[DFT (PBEsol)] KNaLiAu3P2 in R3m: mean atomic volume = 21.7 Å3/atom
[optB88-vdW] La2PdCuGe2(11-20) slab in P-6m2, No. 187, 8.6 Å thick (remark: doubtful: it includes the strain energy of another functional's geometry): surface energy γ = 1.39 J/m2
[HSE12s] CaTi2O4 in Cmcm, Bi substituting for Ca, 1 in 6: electronic DOS in a window of about ±0.4 eV centered on the Fermi energy = 0.110 states/eV per atom
[rVV10] UO2Br in Cmcm, No. 63, nanosheet, 2L: net spin moment = 0.25 μB/atom